PBEsol run on tetragonal BaTe2 (No. 140), biaxial ε∥ = +1%, (001) plane (remark: without LO-TO splitting) finished: highest Γ-point phonon frequency = 172 cm-1